{"compound": "(001) ScNiP surface", "space_group": "Pnma, no. 62", "system": "14.0 Å thick film", "method": "PBEsol", "vacuum work function [eV]": 3.03}
{"compound": "MgMoF6", "space_group": "C2/m, no. 12", "system": "nanosheet, 2-layer-thick film", "method": "rVV10", "maximum site-projected spin moment [μ_B]": 1.692}
{"compound": "Ba4Au3", "space_group": "R-3m, no. 166", "method": "PET-OMat-S (machine-learned potential)", "C44 [GPa]": 11.55, "Hill-averaged Poisson ratio": 0.340, "speed of sound (longitudinal, polycrystalline) [km/s]": 2.181, "vt (polycrystal) [km/s]": 1.073, "θD from elastic constants [K]": 107.0}
{"compound": "KMg4Sb3", "space_group": "P4/mmm", "system": "neutral Sb vacancy (8-fold site), 32-atom cell", "method": "LDA", "remark": "doubtful", "M_tot per cell [μ_B]": 0.000, "maximum site-projected spin moment [μ_B]": 0.000}